the surface reaction CHCCHCHCHC_ads → CHCCH_ads + CHCHC_ads over Rh(211) was studied in rev-vdW-DF2 (remark: this method missed its lab check), where its forward activation barrier from the adsorbed reactant equals 1.32 eV.